With r2SCAN, we obtain for trigonal Ir<sub>7</sub>Ge<sub>2</sub>Si<sub>2</sub> in P3m1, no. 156 a theoretical density of 15.37 g/cm³, a ⟨d<sub>NN</sub>⟩ of 2.447 Å, a lattice constant a of 4.070 Å, a lattice parameter c of 11.65 Å and an Ir-site bond distance averaged over the first neighbor shell of 2.774 Å.